compound & symmetry & system & theory & lattice constant a [Å] & lattice parameter b [Å] & lattice parameter c [Å] & ρ_calc [g/cc] & mean nearest-neighbour distance [Å] & shortest Si–neighbor distance in the first coordination shell [Å] \\
\hline
ordered Sn0.25Si0.25Ge0.5 & Cm & -1% biaxial strain parallel to (001) & r²SCAN & 13.50 & 4.073 & 7.187 & 4.978 & 2.449 & 2.385 \\